Simulation summary

C9H8N2O6 (#2) / r2SCAN+rVV10 shifted to the HSE06 gap / onset of direct absorption at 1 per μm: 3.08 eV / theoretical onset above band gap: 0.08 eV / onset of direct absorption at 10 per μm: 3.16 eV / direct absorption at 589 nm: 0.00 per μm / efficiency of an ideal solar cell 0.5 μm thick by direct absorption: 3.3 %